Compound, Space group, Case, Method, Remark, Result
sapphire (aluminum(III) oxide), -, "Hf_{Al}-H_{i}, N↑ − N↓ equivalent to 0 μB at q = 0 and 1 μB at q = -1", DD-r²SCAN, "such barriers missed their lab check, and real ones can be far lower", Marcus capture barrier (electron capture at charge 0) 0.03 eV
gaseous MnCp(CO)2(OH2), -, name: aquadicarbonyl(cyclopentadienyl)manganese, ωB97M-V//ωB97X-D3(BJ), -, Mn 3d share of the orbital emptied by vertical ionization 78 %; C 2p share of the orbital emptied by vertical ionization 14 %; O 2p share of the orbital emptied by vertical ionization 6 %; root-mean-square radius of the orbital emptied by vertical ionization 1.3 Å
gas-phase abstraction Sc(Me-amd)Cp2 + CH3 → Sc(CH3NC(CH2)NCH3)Cp2 + CH4, -, "Me-amd: N,N'-dimethylacetamidinate", transition-state theory with Eckart tunneling on PBE0-D3(BJ)//ωB97X-D3(BJ), not checked against measurements, "log10 of the rate constant in cm³ molecule⁻¹ s⁻¹ (100 °C, high-pressure limit) -17.4; log10 of the rate constant in cm³ molecule⁻¹ s⁻¹ (200 °C, high-pressure limit) -16.8; log10 of the rate constant in cm³ molecule⁻¹ s⁻¹ (300 °C, high-pressure limit) -16.4; log10 of the rate constant in cm³ molecule⁻¹ s⁻¹ (400 °C, high-pressure limit) -16.0"
O diffusion in bulk Ru, -, -, RPBE+D4, the same calculation in r2SCAN missed its lab check, energy of the substitutional O above the most stable state of O there 0.35 eV; energy of the interstitial O above the most stable state of O there 0.00 eV
gas-phase protolysis Pt(MeCp)(CH3)I2 + HI → Pt(MeCp)I3 + CH4, -, -, transition-state theory with Eckart tunneling on r²SCAN-D4//ωB97X-D3(BJ), the same calculation in ωB97M-V missed its lab check on rates, "log10 of the rate constant in cm³ molecule⁻¹ s⁻¹ (100 °C, high-pressure limit) -30.9; log10 of the rate constant in cm³ molecule⁻¹ s⁻¹ (200 °C, high-pressure limit) -27.3; log10 of the rate constant in cm³ molecule⁻¹ s⁻¹ (300 °C, high-pressure limit) -25.0; log10 of the rate constant in cm³ molecule⁻¹ s⁻¹ (400 °C, high-pressure limit) -23.3"
SiCl3 adsorbed on Ni-terminated δ-Ni2Si(100) (axes b < a < c) precovered with 3.8 SiCl per nm², -, periodic surface cell of 1.05 square nanometres, rev-vdW-DF2, -, net Bader charge on the adsorbate -0.11 e; work function change on adsorption 0.18 eV; highest harmonic wavenumber of the adsorbate 516 cm-1
zircon (ZrSiO4), -, "Al_{Si}-N_{O}, charge +3, spin 1/2, about C1 symmetry, nucleus: Al with 4 O at 1.70 to 1.81 Å, part of the defect, 2.94 Å from the atom with the most spin", HSE, the isotropic part lacks core polarization, isotropic ²⁷Al hyperfine coupling a -0.53 MHz; axial ²⁷Al hyperfine coupling b (A∥ = a + 2b) 0.68 MHz
transition state of the gas-phase ligand exchange Pt(acac)2 + Al(CH3)2Cl → Pt(acac)Cl + Al(acac)(CH3)2, -, "singlet path, step 1 of 2; acac: acetylacetonate", ωB97X-D3(BJ), -, magnitude of the imaginary frequency 153 cm-1; total Hirshfeld charge on the first reactant's atoms 0.28 e
orthorhombic-phase (100) Hf0.5Zr0.5O2 on top of a-SiO2, -, Zr atom (bonded to 6 O at 1.99 to 2.47 Å; 2.3 Å from the defect's centre; 1.5 Å into the orthorhombic Hf0.5Zr0.5O2 from the interface) at an O vacancy (charge +2; 0.4 Å into the orthorhombic Hf0.5Zr0.5O2 from the interface) in a stack, r²SCAN ΔSCF on HSE06 geometries, atoms' shifts narrowly missed their lab check; one small model of the interface; the alloy is an ordered stand-in, core-level Zr 3d binding-energy shift (relative to the mean line inside the orthorhombic Hf0.5Zr0.5O2 without the defect) 0.86 eV
Ga-Zn-O in the amorphous phase (Ga:Zn at. ratio 5:1), -, "O atom (bonded to 2 Ga and 1 Zn; 3.01 Å from the defect) at an O vacancy (charge 0; the missing O was bonded to 3 Ga; nearest metals Ga at 1.5 Å, Ga at 1.6 Å, Ga at 2.1 Å, Ga at 3.6 Å and Ga at 3.7 Å)", LAK on r²SCAN geometries, such values missed their lab check; a learned potential made the glass, quadrupole coupling C_Q of ¹⁷O 5.31 MHz
low-cristobalite SiO2(101) carrying 4.9 single (Q³) SiOH groups per 100 Å², -, "reaction O-AlMeCl* + OH → O-AlCl(CH2)* + H2O (hydrogen abstraction by a radical; following O-H* + AlMe2Cl → O-AlMeCl* + CH4; the grafted Al is bonded to one O and one OH of the surface), computational cell spanning 1.63 nm^2", r²SCAN+rVV10, -, "change in the cell's outward dipole (after the step, with any gaseous product gone, from the surface before the step) 0.00 e Å"
monoclinic HfO2, P21/c, "Os on Hf's site, charge +3, spin 1/2, about C1 symmetry, nucleus: Os with 7 O at 1.83 to 2.16 Å, part of the defect and with the most spin", r²SCAN on HSE06 geometries, "transition-metal guests' couplings missed their lab check; the orbital term is left out, and may be large; the isotropic part lacks core polarization; in a test radical the isotropic part was over 25% off the all-electron value", axial ¹⁸⁹Os hyperfine coupling b (A∥ = a + 2b) 71.7 MHz
gaseous TaOI, -, name: iodooxotantalum, B2GP-PLYP-D3(BJ)//ωB97X-D3(BJ), not checked against measurements; a ground state's spin is unsure; lacks much of the ion's spin-orbit lowering, adiabatic electron affinity 1.88 eV
gaseous HfO2, -, name: hafnium dioxide, B2GP-PLYP-D3(BJ)//ωB97X-D3(BJ), this method's mean absolute error is over its lab check's limit, adiabatic electron affinity 2.05 eV
Cl-terminated Si0.5Ge0.5(100)-(2×1) with one Cl per dimer atom, -, "etch step H(g) → H (on the site's neighbour Si), with the surface's Ge-Si parted (the first reaction of H• near the Ge-Si back bond of (*Si)2(*SiCl)GeCl), near the site: one Si that starts bonded to Si at 2.34, Ge at 2.39, Ge at 2.40 and Ge at 2.40 Å, 1.22 nm² cell", r²SCAN+rVV10, one random arrangement of the alloy; the saddle may be that of another motion, Si-H distance at the transition state (a bond that the reaction forms) 4.29 Å
"O/Mo(110) (2×1), θ = 0.5 ML, threefold-hollow adsorption", -, "one impact of a neutral 25 eV Ar atom, normal incidence, aimed at a point 0.1 Å from the middle of the widest gap between the top atoms, trajectory passing 1.57 Å from a Mo atom 0.1 Å below the top and 1.60 Å from a Mo atom 0.1 Å below the top, slab at 0 K, depth measured down from the host's highest atom, negative above it", r²SCAN molecular dynamics, "one trajectory, not a mean", depth of the projectile (at 1.2 fs) -3.84 Å; depth of the projectile (at 7.1 fs) -3.19 Å; depth of the projectile (at 13 fs) -2.54 Å; depth of the projectile (at 19.1 fs) -1.89 Å; depth of the projectile (at 25.4 fs) -1.25 Å; depth of the projectile (at 31.5 fs) -0.74 Å